Computed values

Formula, Space group, Method, Result, measured
perovskite KUO3, -, DFT-r2SCAN, density 6.77 g/cm3; ΔE vs. competing phases -68 meV per atom; cohesive energy Ec 6.17 eV/atom, -
Ga3BO6, "Pnma, No. 62", DFT-r2SCAN, density 5.72 g/cm3; ΔE vs. competing phases 24 meV per atom; cohesive energy Ec 5.37 eV/atom, -
Cu16Zn7InSn8PTe7Se24, Cm, HSEsol, density 5.80 g/cm3; ΔE vs. competing phases 29 meV per atom, -
magnesium ferrite, "P2/c, No. 13", DFT-r2SCAN, density 4.57 g/cm3; ΔE vs. competing phases -22 meV per atom; cohesive energy Ec 5.28 eV/atom, "MgFe2O4 (spinel, Fd-3m): density 4.523 g/cm³ (X-ray density from JCPDS card)"